First-principles data

| Formula | Space group | System | Theory | Result |
|---|---|---|---|---|
| gallium mononitride | P63mc, hexagonal | Li replacing Ga at an edge-type threading dislocation with an a-type Burgers vector, Burgers vector 1/3⟨11-20⟩, line along [0001], glide plane (1-100), core structure: 5/7 ring, one defect per 10.4 Å of line | r2SCAN | distance from Li to its nearest atom (at the core, charge 0) 1.86 Å; Löwdin charge of Li (at the core, charge 0) 0.79 e; distance of its best site from the core's centre (charge 0) 1.4 Å; excess Voronoi volume of its best site in the clean core (charge 0) 12.8 % |
| SiC | P63mc | interstitial Li at the Si core of the basal 90° Shockley partial, 4H polytype, Burgers vector 1/3⟨1-100⟩, line along ⟨11-20⟩, glide plane (0001), core structure: glide set, with the single-period reconstruction, one defect per 12.3 Å of line | r2SCAN | distance from Li to its nearest atom (in the bulk, charge +1) 1.89 Å; Löwdin charge of Li (in the bulk, charge +1) 0.79 e |